Computed values

Within GGA-PBEsol, ordered As-for-Si substitution (1 per 8 Si sites) in silicon (Fd-3m, No. 227) (neutral Si7As supercell, space group P-43m, (111)[11-2] shear, all other stress components relaxed) is found to have a true shear stress (at 36.8% shear strain) of 5.04 GPa and a true shear stress (at 38.5% shear strain) of 4.93 GPa. Within r²SCAN, aluminum nitride (P63mc, No. 186) (wurtzite phase, sheared on the (0001) plane in the [1-100] direction at a fixed pressure of −2 GPa, remaining stresses relaxed, stress and strain measured from the hydrostatically loaded crystal) is found to have a true shear stress (at 1.4% shear strain) of 1.73 GPa, a true shear stress (at 3.5% shear strain) of 4.28 GPa, a true shear stress (at 7% shear strain) of 8.35 GPa, a true shear stress (at 10.5% shear strain) of 12.0 GPa, a true shear stress (at 14% shear strain) of 15.2 GPa and a true shear stress (at 17.5% shear strain) of 17.9 GPa. germanium (Fd-3m, No. 227) (pure shear stress on the (001) plane in the [100] direction) was studied in RPBE, where its true shear stress (at 1.4% shear strain) equals 0.73 GPa, its true shear stress (at 3.5% shear strain) equals 1.80 GPa, its true shear stress (at 7% shear strain) equals 3.58 GPa, its true shear stress (at 10.5% shear strain) equals 5.10 GPa, its true shear stress (at 14% shear strain) equals 6.47 GPa and its true shear stress (at 17.5% shear strain) equals 7.68 GPa. Within GGA-PBEsol, indium phosphide (F-43m, No. 216) (pure shear stress on the (111) plane in the [-1-12] direction) is found to have a true shear stress (at 1.4% shear strain) of 0.36 GPa, a true shear stress (at 3.5% shear strain) of 0.93 GPa, a true shear stress (at 7% shear strain) of 1.95 GPa, a true shear stress (at 10.5% shear strain) of 3.04 GPa, a true shear stress (at 14% shear strain) of 4.16 GPa and a true shear stress (at 17.5% shear strain) of 5.28 GPa. Within RPBE, gallium arsenide (F-43m, No. 216) (pure shear stress on the (110) plane in the [001] direction) is found to have a true shear stress (at 1.4% shear strain) of 0.68 GPa, a true shear stress (at 3.5% shear strain) of 1.71 GPa, a true shear stress (at 7% shear strain) of 3.40 GPa, a true shear stress (at 10.5% shear strain) of 5.02 GPa, a true shear stress (at 14% shear strain) of 6.54 GPa and a true shear stress (at 17.5% shear strain) of 7.86 GPa. Within r²SCAN, zinc oxide (P63mc, No. 186) (B4 structure, fully relaxed (pure) shear in the (10-10)[0001] system) (remark: past the first instability in r2SCAN) is found to have a true shear stress (at 31.5% shear strain) of 11.5 GPa, a true shear stress (at 32.6% shear strain) of 11.5 GPa and a true shear stress (at 35% shear strain) of 11.2 GPa. Within r²SCAN, zirconium diboride (P6/mmm, No. 191) (AlB2-type, (0001)[1-100] shear, other stress components relaxed) (remark: past the first instability in r2SCAN) is found to have a true shear stress (at 24.5% shear strain) of 41.8 GPa, a true shear stress (at 28% shear strain) of 42.3 GPa and a true shear stress (at 31.5% shear strain) of 41.0 GPa.